Calculated properties

With DFT (LDA), we obtain for Ni₃PtSi₄ (R3) (uniaxial strain ε = +0.8% along [0001]) an atomic volume of 11.8 Å3/atom. With PET-MAD-S 1.6 (machine-learned potential), we obtain for a 2D sheet of MoWO₆ (remark: without LO-TO splitting) a maximum zone-center phonon frequency (no LO-TO splitting) of 1051 cm⁻¹. Calculations on ZnCdF₄ (Cmmm) (at 9 GPa) with PET-MAD-S 1.6+D3(BJ) (machine-learned potential) yield an atomic volume of 12.3 Å3/atom. Calculations on ZrSiC₂ (P3m1) with DFT (r2SCAN) yield a ρ of 4.453 g/cc, a mean NN distance of 1.982 angstrom, a cell length a of 3.335 angstrom, a unit-cell parameter c of 22.19 angstrom and a mean Zr-site bond distance (CN = 4) of 2.144 angstrom. Calculations on BiSb (R3m) (+4.5% uniaxial strain along [0001], other dimensions held) with DFT (LDA) (remark: without LO-TO splitting) yield a maximum zone-center phonon frequency (no LO-TO splitting) of 127 cm⁻¹. With DFT (PBEsol), we obtain for NbTaC (P3m1) (P3m1-ordered, unlike-pair fraction 17%) an atomic volume of 13.7 Å3/atom. Calculations on Mg₂RbCsCl₆ (P-6m2) (-1% equibiaxial strain in (0001)) with PBE0@PBE yield a calculated band gap E_g of 7.13 eV. Calculations on 1T-GeSe₂ (P-3m1) (in the SnSe₂ lattice) with rev-vdW-DF2 yield a lowest optical-branch frequency at the BZ center (negative for an imaginary mode) of 101.3 cm⁻¹. With MACE-MPA-0 (machine-learned potential), we obtain for AuBSi (P6₃/mmc) (remark: doubtful: it relaxed to a cell whose proportions differ from the given one's by over 8%) a lowest optical-branch frequency at the BZ center (negative for an imaginary mode) of -173.8 cm⁻¹. Calculations on MgCuO2 (P3m1) with DFT (LDA) yield a magnetic moment of 0.00 μB/atom. Calculations on GaBP₂ (P3m1) (-1% equibiaxial strain in (0001)) with DFT (LDA) yield a lowest optical-branch frequency at the BZ center (negative for an imaginary mode) of 117.5 cm⁻¹. With MS2, we obtain for In₄Ag (Ccce) an electronic DOS in a window of about ±0.2 eV centered on the Fermi energy of 0.402 states/eV per atom.